DFT results

With LDA, we obtain for Si$_\text{Ga}$ (site 6 of 6) in AlAs$_5$Ga$_6$P$_2$ (#8) (site fraction 1/12) (remark: doubtful: it includes the strain energy of another functional's geometry) an energy of substitution of 1.32 eV.

Calculations on the Al$_2$Sn$_2$Sr$_3$ (100) surface (#71) (6.7 Å thick layer) with r²SCAN yield a density of states within about 0.2 eV of the Fermi energy of 0.849 states/eV per atom.

With MACE-MPA-0 (machine-learned potential), we obtain for Ga substituting for Co (site 1 of 5) in Fe3Co5 (P4mm) (1 in 20) an energy of substitution of -0.34 eV.

With r2SCAN+SOC, we obtain for La$_\text{i}^{0}$ in AgCuGe$_2$La (#119) (simulation box of 25 atoms) a density of states within about 0.4 eV of the Fermi energy of 0.299 states/eV per atom.

Calculations on the AlRh$_3$ (100) surface (#139) (5.7 Å thick layer) with LDA yield a density of states within about 0.2 eV of the Fermi energy of 1.201 states/eV per atom.

Calculations on a (001) film of MnAsSe (about 8 Å thick (on the ordered crystal's own axes), with Sb for the outermost As) with PBEsol+DMFT yield a computed bandgap of 0.00 eV.

Calculations on Zr$_\text{Cd}$ in CdSe (#225) (site fraction 1/27) with vdW-DF2 (remark: doubtful: it includes the strain energy of another functional's geometry) yield an energy of substitution of -2.82 eV.

With PET-OMAD-S (machine-learned potential), we obtain for AgAl$_3$Ga$_2$ (#12) a G$_{VRH}$ of 17.55 GPa, an aggregate Young's modulus Y (VRH) of 48.83 GPa, a VRH Poisson's ratio of 0.391, a polycrystalline longitudinal sound velocity of 4.221 km s⁻¹, an aggregate shear-wave velocity V$_S$ of 1.786 km s⁻¹ and a Θ$_D$ (elastic) of 236.1 K.

Calculations on the Se$_3$Sn$_2$ (0001) surface (#167) (9.7 Å thick layer) with HSE06 (remark: doubtful: it includes the strain energy of another functional's geometry) yield a specific surface energy of 0.08 J/m2.

With GGA-PBEsol, we obtain for Co$_2$NiRu (#160) a mean atomic volume of 11.3 Å^3/atom.

With MS0, we obtain for Ga$_\text{Sn}$ in Ca$_2$GeSnTe$_4$ (#10) (site fraction 1/4) (remark: doubtful: a missing or small moment may come from starting with too little spin, or none) a computed largest gap near E$_F$ of 1.153 eV and a computed energy gap between occupied and unoccupied states of 0.000 eV.

With HSE06, we obtain for Ba3FeTaNbO9 (P3m1) a mean atomic volume of 13.8 Å^3/atom.

Calculations on the (100) surface of CuBiO3 (Pnma) (13.2 Å film) with HISS yield a computed bandgap of 0.00 eV.

With r2SCAN+D4, we obtain for a neutral Al vacancy in InGaAlP3 (Cc) (36-atom cell) a net spin magnetic moment per cell of 1 Bohr magnetons and a largest atomic spin magnetic moment of 0.387 Bohr magnetons.

Calculations on a slab cut parallel to the (001) plane of OTi$_3$Zn$_2$ (~8 Å thick, indexed on the ordered crystal's axes, outermost Ti replaced by Hf) with r²SCAN yield a net spin moment of 0.16 μB/atom.

With GGA-PBEsol, we obtain for the Cl$_5$Cs$_2$Ni (100) surface (#107) (14.4 Å thick layer) a largest atomic spin magnetic moment of 0.653 Bohr magnetons.

Calculations on the CoPTi (001) surface (#62) (10.2 Å thick layer) with r²SCAN yield a density of states within about 0.2 eV of the Fermi energy of 0.739 states/eV per atom.

With r2SCAN+D3(BJ)-ATM, we obtain for Va$_\text{Te}^{0}$ (site 4 of 5) in Cd$_7$S$_2$Te$_5$ (#160) (42-site supercell, all Δμ = 0 relative to the elemental phases) (remark: doubtful: it includes the strain energy of another functional's geometry) a defect formation enthalpy ΔH$_f$ of 2.88 eV.

Calculations on Va$_\text{Cu}^{0}$ in PMCA Cu$_2$S$_4$SnZn (32-site supercell, all Δμ = 0 relative to the elemental phases) with BLYP yield a defect formation enthalpy ΔH$_f$ of 0.83 eV.

Calculations on the (100) surface of MgCdSSe (Pmn21) (4.2 Å film) with BLYP yield a computed bandgap of 2.67 eV.

Calculations on Ta2NiGe (P21/m) with PET-OMat-S (machine-learned potential) yield a lowest q = 0 optical phonon frequency ν$_{opt}$ (minus sign if imaginary) of 65.95 cm^-1.

With MACE-MPA-0 (machine-learned potential), we obtain for Ir$_4$Pt$_5$ (#139) a G$_{VRH}$ of 104.3 GPa, an aggregate Young's modulus Y (VRH) of 280.4 GPa, an elastic stiffness constant C$_{11}$ of 432.2 GPa, an elastic stiffness constant C$_{12}$ of 211.7 GPa, an elastic stiffness constant C$_{13}$ of 243.0 GPa and an elastic stiffness constant C$_{33}$ of 431.0 GPa.

With r²SCAN, we obtain for the InO$_3$Rh perovskite (001) surface (7.9 Å thick layer) a specific surface energy of 1.73 J/m2.

With r²SCAN, we obtain for H$_\text{i}^{0}$ in In$_2$N$_6$Sc$_3$Y (#164) (simulation box of 36 atoms) a computed largest gap near E$_F$ of 1.288 eV and a computed energy gap between occupied and unoccupied states of 0.000 eV.